DFT results

HSE06 predicts that C13H8N4S4 (C2/c, No. 15) has a calculated E_gap of 3.20 eV. HSE06 predicts that TmSbO4 (P21/c, No. 14) (remark: 4f levels left out) has a calculated E_gap of 4.32 eV.